First-principles data

Ni2Si2Zr [I4/mmm], (110)-plane biaxial strain: -2.25%, cell clamped out of plane
functional: HSE06
density of electronic states g(E) within roughly 0.2 eV on either side of the Fermi level: 0.346 states/eV per atom
energy relative to the unstrained structure: 19.76 meV/atom
average in-plane stress (tensile positive): -11.09 GPa

CrIr5 [Cmmm]
functional: optB88-vdW
density of electronic states g(E) within roughly 0.2 eV on either side of the Fermi level: 0.786 states/eV per atom
near-EF spin polarization: 21.45 %
maximum site-projected spin moment: 1.413 Bohr magnetons

NiRu3Co4 [C222]
functional: r²SCAN+rVV10
density of electronic states g(E) within roughly 0.2 eV on either side of the Fermi level: 1.052 states/eV per atom
near-EF spin polarization: -13.27 %
maximum site-projected spin moment: 1.929 Bohr magnetons

BaNi2Si [Pmmn]
functional: mBEEF
density of electronic states g(E) within roughly 0.2 eV on either side of the Fermi level: 0.427 states/eV per atom

AgCu2AuSn2 [I4mm], +5.4% shear strain between [110] and [001]
functional: LDA
density of electronic states g(E) within roughly 0.2 eV on either side of the Fermi level: 0.317 states/eV per atom

Al2BaGeIn [Imm2]
functional: optB88-vdW
density of electronic states g(E) within roughly 0.2 eV on either side of the Fermi level: 0.362 states/eV per atom

CaGa2Si2 [P-3m1], constrained to the LaGa2Si2 lattice
functional: PBEsol
density of electronic states g(E) within roughly 0.2 eV on either side of the Fermi level: 0.338 states/eV per atom
direction-averaged Drude plasma frequency: 4.213 eV
ab-plane unscreened plasma frequency: 4.545 eV
unscreened plasma frequency along c: 3.455 eV
directionally averaged resistivity–mean free path product: 19.80 10⁻¹⁶ Ω m²
resistivity–mean free path product in the basal plane: 17.35 10⁻¹⁶ Ω m²

AgCuZnGeTe4 [I-4], +1.5% biaxial strain in the (001) plane, other dimensions held
functional: LDA
density of electronic states g(E) within roughly 0.2 eV on either side of the Fermi level: 0.138 states/eV per atom

TaMo3CN [Imm2]
functional: HSE06
density of electronic states g(E) within roughly 0.2 eV on either side of the Fermi level: 0.292 states/eV per atom

Cu4LiZr [F-43m]
functional: optB88-vdW
density of electronic states g(E) within roughly 0.2 eV on either side of the Fermi level: 0.591 states/eV per atom

MgPt4Y [F-43m]
functional: PBEsol+SOC
density of electronic states g(E) within roughly 0.2 eV on either side of the Fermi level: 0.542 states/eV per atom

LaLuP2 [R-3m]
functional: HSE12s
density of electronic states g(E) within roughly 0.2 eV on either side of the Fermi level: 0.050 states/eV per atom

Au2InMg4 [R-3m]
functional: optB86b-vdW
density of electronic states g(E) within roughly 0.2 eV on either side of the Fermi level: 0.348 states/eV per atom

Co2Ge2Ni [R3m], at 4 gigapascals
functional: HSE12
density of electronic states g(E) within roughly 0.2 eV on either side of the Fermi level: 0.300 states/eV per atom

Al5Si3 [Cmmm], constrained to the Ga3Al5 lattice
functional: SCAN
density of electronic states g(E) within roughly 0.2 eV on either side of the Fermi level: 0.425 states/eV per atom

Cr4NbTi [F-43m]
functional: SCAN
density of electronic states g(E) within roughly 0.2 eV on either side of the Fermi level: 0.605 states/eV per atom

Mn2OsSi [F-43m]
functional: HISS
remark: not the ground state
density of electronic states g(E) within roughly 0.2 eV on either side of the Fermi level: 0.149 states/eV per atom
near-EF spin polarization: 93.24 %
VRH shear modulus G: 71.01 GPa
polycrystalline Young's modulus (Hill): 189.4 GPa
elastic tensor component C11: 231.7 GPa
elastic tensor component C12: 168.8 GPa

In2Sc [P6/mmm]
functional: OFR2
density of electronic states g(E) within roughly 0.2 eV on either side of the Fermi level: 0.466 states/eV per atom
average band velocity magnitude at EF: 4.994 10⁵ m/s

NiPtSn2 [P-3m1], constrained to the NiPtBi2 lattice
functional: r2SCAN
density of electronic states g(E) within roughly 0.2 eV on either side of the Fermi level: 0.473 states/eV per atom
average band velocity magnitude at EF: 8.081 10⁵ m/s

AuCo2La [R3m]
functional: revTPSS
density of electronic states g(E) within roughly 0.2 eV on either side of the Fermi level: 0.528 states/eV per atom
average band velocity magnitude at EF: 3.025 10⁵ m/s
near-EF spin polarization: -18.73 %
maximum site-projected spin moment: 1.576 Bohr magnetons

GaMgZn [I4mm]
functional: HSEsol
remark: doubtful: the k-mesh, or the interpolation on it, may be too coarse
density of electronic states g(E) within roughly 0.2 eV on either side of the Fermi level: 0.320 states/eV per atom
average band velocity magnitude at EF: 12.95 10⁵ m/s

Ag3Pd5 [Cmmm], -0.8% uniaxial deformation along [010]
functional: rMS-RPBEl
density of electronic states g(E) within roughly 0.2 eV on either side of the Fermi level: 0.822 states/eV per atom
energy relative to the unstrained structure: 0.679 meV/atom
uniaxial tensile stress (negative in compression): -0.654 GPa

Ag2BaLaSb2 [P-3m1]
functional: r2SCAN
density of electronic states g(E) within roughly 0.2 eV on either side of the Fermi level: 0.517 states/eV per atom
direction-averaged Drude plasma frequency: 2.343 eV
ab-plane unscreened plasma frequency: 2.820 eV
unscreened plasma frequency along c: 0.754 eV
directionally averaged resistivity–mean free path product: 33.88 10⁻¹⁶ Ω m²
resistivity–mean free path product in the basal plane: 23.68 10⁻¹⁶ Ω m²

GaNb4Si [I422], constrained to the Zr4GaSi lattice
functional: r2SCAN
density of electronic states g(E) within roughly 0.2 eV on either side of the Fermi level: 0.739 states/eV per atom